First-principles data

Task: estimate the DD-RSH-CAM result for vanadium substituting for B in Al₇BN₈ (Cm) (chemically ordered alloy) (remark: this method missed its lab check on levels).
Answer: PL FWHM (300 K, electron capture, initial charge +1) 0.74 eV